Simulation summary

[HSE06 hybrid DFT] PtSi [Pm-3m], on the lattice of RuSi: density of electronic states g(E) within roughly 0.2 eV on either side of the Fermi level = 0.203 states/eV per atom, ⟨vF⟩ = 13.18 10⁵ m/s